DFT results

Hf2TiPt2NiAl3 (space group Amm2) by DFT (r2SCAN) (remark: doubtful: the cell and its end members may not have kept one structure) → enthalpy of mixing ΔH_mix from the P-62m end members Hf3Pt2NiAl3 and Ti3Pt2NiAl3 9.823 meV per atom